First-principles data

[r²SCAN+U] VOBrF (P4mm): maximum atomic magnetic moment μ_max = 0.75 μB, magnetization = 0.00 T, lowest energy among non-FM spin configurations, referenced to FM = -11 meV per magnetic atom